First-principles data

| crystal | space group | theory | result |
|---|---|---|---|
| Cu2AgZn6 | C2/m | r²SCAN | R at λ = 450 nm 68 %; R at λ = 550 nm 67 %; R at λ = 633 nm 65 %; R at λ = 650 nm 65 % |
| FeTa3P6O24 | #146 | r²SCAN+U | stiffness matrix element C11 150 GPa; stiffness matrix element C12 32.2 GPa; stiffness matrix element C13 51.8 GPa; stiffness matrix element C33 71.9 GPa; stiffness matrix element C44 56.2 GPa; stiffness matrix element C14 -11.5 GPa |
| Zn2PtY3 | #164 | r²SCAN | atomic volume 21.9 Å³ per atom |
| SrNa2P4O12 | #125 | r²SCAN | bulk modulus K 62 GPa |
| Cu2Pd2Ni | #12 | r²SCAN | magnitude of C_Q(Pd) 43.9 MHz; highest ν_NQR(Pd) 13.0 MHz; main component V_zz of the EFG tensor at Cu 0.57 ×10²¹ V/m²; asymmetry parameter of the electric field gradient at Cu 0.63; magnitude of C_Q(Cu) 3.06 MHz; highest ν_NQR(Cu) 1.63 MHz |
| Pt8La2As | #38 | r²SCAN | CIE L* 80; a* (CIELAB colour) 2; CIE b* 4; chroma (C*_ab) 5 |
| TiCu2S3 | #36 | r²SCAN | density-of-states mass of conduction electrons 1.0 m_0; N_c at 300 K 2.7e+19 cm^-3; energy of the next conduction band above the lowest one 0.54 eV; m_h 0.78 m_0; valence-band density-of-states effective mass 1.3 m_0; 300 K effective density of valence-band states N_V 3.5e+19 cm^-3 |
| Sn3PuNa2Se6 | #12 | r²SCAN+rVV10 | calculated E_gap 0.15 eV |